Computed values

According to r2SCAN ΔSCF, the O atom (of those within 4 Å) whose 1s level changes most at an O vacancy holding one H (charge -1; with two electrons trapped on metals) in amorphous indium gallium zinc oxide with an atomic ratio of In:Ga:Zn = 3:2:1 (remark: not checked against measurements; a learned potential made the glass; most sites may ionize in a larger cell; some sites include a lasting rearrangement of the glass; most sites are probably less stable than at charge +1) has an intersite spread in the chemical shift of the O 1s photoelectron binding energy (1σ, 32 sites) of 0.48 eV.
According to ωB97X-D3(BJ), the transition structure for formation of MoClF₄ and SiCl₃F via gas-phase ligand exchange of MoF₅ with SiCl₄ (on the doublet surface) has a magnitude of the imaginary wavenumber of 85 1/cm, a Hirshfeld charge of the first reactant fragment of 0.04 e and an α minus β electron population on the first reactant's atoms of 0.96.
At the LAK on r2SCAN geometries level, an O atom (bonded to 4 Zn; 3.27 Å from the defect) at interstitial H (charge -1; as a hydroxyl; nearest metals Zn at 2.4 Å, Zn at 2.9 Å, In at 2.9 Å, Zn at 2.9 Å and In at 3.0 Å) in amorphous indium zinc oxide with an atomic In:Zn ratio of 1:3 (remark: such values missed their lab check; a learned potential made the glass; it may ionize in a larger cell; metals trap two of the electrons, and in HSE06 such forms are almost never as stable as charge +1; includes a lasting rearrangement of the glass) shows a ¹⁷O QCC (C_Q) of 1.67 MHz.
At the LAK on r2SCAN geometries level, an O atom (bonded to 2 In and 2 Ga; 2.33 Å from the defect) at interstitial H (charge +1; as a hydroxyl; nearest metals Ga at 2.5 Å, In at 2.7 Å, In at 2.7 Å, Ga at 2.8 Å and In at 3.1 Å) in amorphous indium gallium oxide with an atomic In:Ga ratio of 1:1 (remark: such values missed their lab check; a learned potential made the glass) shows a ¹⁷O QCC (C_Q) of 2.42 MHz.
At the LAK ΔSCF on r2SCAN geometries level, the nearest metal to an H on metal at an O vacancy holding two H (charge +2) in amorphous indium gallium zinc oxide with an atomic ratio of In:Ga:Zn = 1:2:1 (remark: not checked against measurements; a learned potential made the glass; without the cell's charged background, about 0.2 eV higher per unit of positive charge; some sites include a lasting rearrangement of the glass) shows an average Ga 2p chemical shift at 4 gallium sites from the mean gallium binding energy in the defect-free film of 0.03 eV, a minimum Ga 2p core-level binding-energy shift over 4 Ga sites (relative to the Ga mean in the defect-free film) of -0.19 eV and a Ga 2p core-level shift (CLS) from the mean Ga 2p BE of the defect-free film, maximum across the 4 sites that are Ga of 0.17 eV.
According to r2SCAN on HSE06 geometries, a C-on-Al substitution neighboring a vacant Al site in corundum (Al₂O₃) (charge +2, spin 2, about C1 symmetry, nucleus: O with 4 Al at 1.87 to 1.99 Å, 9.97 Å from the atom with the most spin) (remark: the ground state is unsure; in a test radical the isotropic part was over 25% off the all-electron value) has a ¹⁷O isotropic hyperfine coupling constant of -7.62 MHz and an electron–nuclear dipolar coupling constant T for ¹⁷O (A∥ = A_iso + 2T) of -6.08 MHz.
According to HSE06 on r2SCAN geometries, an O atom (bonded to 2 In and 1 Ga at 1.86 to 2.19 Å) in amorphous In-Ga-Zn oxide (In:Ga:Zn = 3:1:1) (defect-free, quenched sample 8) (remark: such values missed their lab check; a learned potential made the glass) has a ¹⁷O QCC (C_Q) of 5.63 MHz.
According to r2SCAN+rVV10, ZrO₂, polar orthorhombic Pca21 structure, O sublattice 3.12% vacant with no charge compensation ((001) orientation, +2% equibiaxial strain, Zr₃₂O₆₂ simulation cell, homogeneous P reversal via Pbcm, O traversing the metal-ion planes) (remark: not checked against measurements) has a ΔEsw (switching barrier) of 106.6 meV per formula unit, an energy difference between the reversed and initial states at fixed dopant positions of 2.0 meV per formula unit and a half the switched polarization along c of 66.7 μC cm⁻².
At the RPBE on r2SCAN geometries level, Co diffusing by the vacancy mechanism in OsAl in Pm3̄m, #221 (Os-site substitutional–vacancy pair, vacancy also on the Os site) (remark: not checked against measurements; an upper bound; activation energies built on it missed their lab check) shows a migration barrier in all three dimensions of 2.73 eV and a highest transition-state energy among the impurity hops, referenced to the ground-state impurity–vacancy complex of 2.64 eV.
According to harmonic transition-state theory on optB88-vdW//rev-vdW-DF2, the reaction Ni(CH2CHCH2)(Cp)* → Ni(CH2CHCH)(Cp)* + H* on Si-terminated NiSi2(111) precovered with 5.2 I per nm² (slab cell with a surface area of 1.15 nm²) (remark: the same calculation in rev-vdW-DF2 missed its lab check on clean surfaces' barriers; the barrier may be too high, as the path starts above the reactants' lowest state; the barrier may be too low, as DFT didn't follow the whole path; may be too fast, as any rise to the separated fragments isn't counted) has a decadic logarithm of the forward rate coefficient in s⁻¹ at 200 °C of 4.1, a decadic logarithm of the forward rate coefficient in s⁻¹ at 300 °C of 5.6 and a decadic logarithm of the forward rate coefficient in s⁻¹ at 400 °C of 6.6.
At the r2SCAN meta-GGA level, cleavage along the (100) plane of BaZrO₃ in Pm3̄m, #221 (cubic perovskite, interplanar spacing 2.10 Å at the cleavage plane, asymmetric termination with Zr+O on one face and Ba+O on the other) shows an unrelaxed E_sep (opening δ = 1.4 Å) of 1.907 J m⁻², an unrelaxed E_sep (opening δ = 1.9 Å) of 2.217 J m⁻², an unrelaxed E_sep (opening δ = 2.6 Å) of 2.417 J m⁻² and an unrelaxed E_sep (opening δ = 3.6 Å) of 2.507 J m⁻².
According to r2SCAN on HSE06 geometries, a Mg-on-Hf substitution neighboring a Ti-on-Hf substitution in o-HfO₂ in Pca2₁, #29 (charge -1, spin 1/2, about C1 symmetry, nucleus: Hf with 7 O at 2.03 to 2.27 Å, 2.24 Å from the atom with the most spin) (remark: this charge is never the stable one; the electron may be partly the host's own) has a ∫(ρ↑ − ρ↓) dV over the atom's Voronoi cell of -0.012 electrons.
According to r2SCAN ΔSCF on r2SCAN+rVV10 geometries, an O atom (bonded to C, and to Si of the surface) of intact adsorbed HCHO on pristine (010) facet of Pnma NiSi (smallest lattice constant b) (0.89 nm⁻² coverage) (remark: its lab check passed, but had no case like this; the thin slab distorts; the surface is metastable, as it has a lower form) has an O 1s BE (vs. EF, one-point calibration to experiment) of 531.05 eV.
According to r2SCAN meta-GGA, a Ga atom (neighbours O at 1.84, 1.86 and 1.89 Å; H at 1.53 Å; nearest metal Zn at 2.85 Å; 1.53 Å from the defect) at an O vacancy with one H 3.9 Å away (charge -1; as H on metal; the missing O was bonded to 2 In and 1 Ga; the metals nearest to the vacant site are In at 1.6 Å, In at 2.0 Å, In at 2.9 Å, In at 3.5 Å and Ga at 3.5 Å) in low-density amorphous InGaZnO₄ (5.24 g/cm³) (remark: such values missed their lab check; a learned potential made the glass; metals trap two of the electrons, and in HSE06 such forms are almost never as stable as charge +1) has a quadrupole interaction constant C_Q of the ⁷¹Ga nucleus of -27.0 MHz and a ηQ of 0.09.
At the HSE06 ΔSCF on r2SCAN+rVV10 geometries level, a Mo atom (in ClMoO2; bonded to 2 O and Cl, and to Si of the surface) of reacted MoO2Cl2 (split into ClMoO2 (on Si) and Cl (on Si)) on clean silicon (111) surface with its 2×2 adatom–rest-atom reconstruction (0.65 nm⁻² coverage) (remark: not checked against measurements; the real surface's full reconstruction is left out; other products may be lower; less sure, as electrons probably drifted into a level that the hole pulls down; about the mean of a spin-split line; less sure for a transition metal in a compound) shows a Mo 3d5/2 core-level shift (CLS) referenced to Mo with 2 O and 2 Cl neighbors in the free MoO₂Cl₂ molecule of -6.27 eV.
At the harmonic transition-state theory on r2SCAN+rVV10//rev-vdW-DF2 level, the reaction Al(EtCp)Cl2* → Al(EtCp)Cl* + Cl* on Al/Co-terminated CoAl(110) (remark: the same calculation in rev-vdW-DF2 missed its lab check on barriers; an adsorbate's ring lies on the surface, and has nearly left its metal; the slab's lower magnetic state isn't used) shows a decadic logarithm of the forward rate coefficient in s⁻¹ at 200 °C of 11.6, a decadic logarithm of the forward rate coefficient in s⁻¹ at 300 °C of 11.8, a decadic logarithm of the forward rate coefficient in s⁻¹ at 400 °C of 11.9 and a log10 of the reverse rate constant in s⁻¹ at 300 °C, per site at unit coverages of 9.8.
According to r2SCAN+rVV10, a shorted capacitor of wurtzite Zn0.67Mg0.33O (0001) between N-ended HfN(111) electrodes (8 cation planes thick, ordered alloy with zigzag chains of the rarer cation, rock-salt HfN strained to fit the film, abrupt single-domain model, at the interface that the polarization points away from) (remark: not checked against measurements; an electrode reconstructed) has an areal density of contacts between oxygen in the film and hafnium in the electrode of 11.0 per nm², a minimum distance between O in the film and Hf in the electrode of 2.20 Å, an avg. contact length, film O to electrode Hf of 2.26 Å, an areal density of contacts between zinc in the film and hafnium in the electrode of 7.3 per nm², a minimum distance between Zn in the film and Hf in the electrode of 2.95 Å and an avg. contact length, film Zn to electrode Hf of 2.95 Å.
At the rev-vdW-DF2 on r2SCAN+rVV10 geometries level, the reaction Ge-Ge + H2 → Ge-H + H-Ge of one molecule with one Ge-Ge bond in GeSe in non-crystalline form (for the bond with the lowest-lying transition state identified) (remark: barely checked against measurements; a learned potential made the glass; probably about 0.2 eV too low, to judge by coupled cluster on molecules) shows an activation barrier ΔE‡ referenced to the molecule's most stable precursor state at the bond of 0.31 eV.
At the r2SCAN on HSE06 geometries level, a N-on-O substitution in c-In₂O₃ (charge +2, spin 1/2, about C1 symmetry, nucleus: In with 5 O at 2.09 to 2.19 Å, 3.45 Å from the atom with the most spin) shows a NQCC of ¹¹⁵In of 276 MHz and a ∫(ρ↑ − ρ↓) dV over the atom's Voronoi cell of 0.000 electrons.
According to r2SCAN+rVV10, the band of the antisymmetric deformation of CH3 bonded to C (mixed with the scissor of CH2 bonded to two C; 2 modes per cell) at the reacting site before the step O-H* + O-Si(nPr)Cl2* → (O)2Si(nPr)Cl* + HCl (earlier: Si(nPr)Cl3 binds at O-H and loses Cl as HCl) on amorphous SiO2 with 4.1 OH per nm² (1.5 nm² cell) (remark: one small patch, and a learned potential made the glass) has a contribution of the assigned motion to the band of 74 %.
According to HSE06 hybrid DFT, Y on Zr's site in HfZrO4 in Pc (net spin 1 μB at charge 0 and 0 μB at charge -1) (remark: the same atoms are lower as another defect; such barriers missed their lab check, and real ones can be far lower) has a classical e⁻ capture barrier (CCD curve crossing, q_initial = 0) of 1.97 eV.
At the r2SCAN+rVV10 level, a neutral S atom on Ge's site in Cl-terminated Ge(001)-(2×1) (in-plane supercell area 1.28 nm²) (remark: this method missed its lab check; includes a rearrangement of the surface; other bonds change too) shows a segregation energy to the first (top) atomic layer from the 9th (negative = energetically favored) of -1.22 eV.
At the DD-PBE0 on HSE06 geometries level, Ga on the As site neighboring Ga on the As site in zincblende GaAs (charge -1, spin 1/2, about C1 symmetry, nucleus: Ga with 3 As at 2.45 to 2.53 Å and 1 Ga at 2.54 Å, 2.54 Å from the atom with the most spin) (remark: sensitive to the k-mesh; rough, as it's sensitive to the k-mesh; the isotropic part lacks core polarization) shows an A_iso(⁶⁹Ga) of 91.8 MHz and a dipolar hyperfine coupling T(⁶⁹Ga) (A∥ = A_iso + 2T) of 10.4 MHz.
According to r2SCAN + defect scattering theory, the rearranged configuration of C initially on the Ca site in Al₄Ca in I4/mmm, #139 (remark: not checked against measurements; a host atom left its site as it relaxed; may depend on the cell's size) has a direction-averaged residual resistivity per atomic percent in the dilute limit of 84.3 μΩ cm per at.%, a residual resistivity increase per at.% of defects along [100], dilute limit of 45.8 μΩ cm per at.% and a c-axis residual resistivity per atomic percent in the dilute limit of 161 μΩ cm per at.%.